First-principles data

Formula	Theory	Remark	Formation energy per atom (ΔE$_f$) [eV/atom]
a-Se$_{83}$Ge$_{17}$	r2SCAN+D3	a learned potential made the glass	-0.0604
a-Mg$_{0.52}$Si$_{0.38}$Ta$_{0.1}$O$_{1.31}$N$_{0.15}$	r2SCAN	a learned potential made the glass	-2.733
amorphous SrO-doped SiO$_2$ (8 mol% SrO)	r2SCAN	a learned potential made the glass	-2.938
a-Si$_{0.62}$Mg$_{0.38}$O$_{1.46}$N$_{0.11}$	r2SCAN	a learned potential made the glass	-2.759
a-Al$_2$O$_3$-Y$_2$O$_3$-La$_2$O$_3$-SiO$_2$ (32.1 mol% Y$_2$O$_3$, 16.5 mol% La$_2$O$_3$ and 16.5 mol% SiO$_2$, balance Al$_2$O$_3$)	r2SCAN	a learned potential made the glass	-3.461
a-Se$_{51}$Ge$_{21}$Sb$_{18}$As$_{10}$	r2SCAN+D3	a learned potential made the glass	-0.122
a-Al$_2$O$_3$-SiO$_2$-Sc$_2$O$_3$ (37 mol% Al$_2$O$_3$ and 11.1 mol% Sc$_2$O$_3$, balance SiO$_2$)	r2SCAN	a learned potential made the glass	-3.111
a-Y$_2$O$_3$-Sc$_2$O$_3$-SiO$_2$-Al$_2$O$_3$ (28.7 mol% Y$_2$O$_3$, 23.8 mol% Sc$_2$O$_3$ and 11.5 mol% Al$_2$O$_3$, balance SiO$_2$)	r2SCAN	a learned potential made the glass	-3.481